First-principles data

Task: estimate the detailed balance with unit sticking on r²SCAN+rVV10//rev-vdW-DF2 result for CH3OH adsorbed on the Al-terminated (110) surface of γ-TiAl (remark: the same calculation in rev-vdW-DF2 missed its lab check on binding energies; the slab's lower magnetic state isn't used).
Answer: log10 k_des(200 °C) in s⁻¹ 8.0, log10 k_des(300 °C) in s⁻¹ 9.3 and log10 k_des(400 °C) in s⁻¹ 10.2

Task: estimate the r2SCAN meta-GGA result for an interstitial Zn atom in borosilicate glass with a B:Si ratio of 4:15 (midgap Fermi level) (remark: not checked against measurements; the glass is a bond-switching model; no lower charge was tried).
Answer: most stable charge state 0.00 e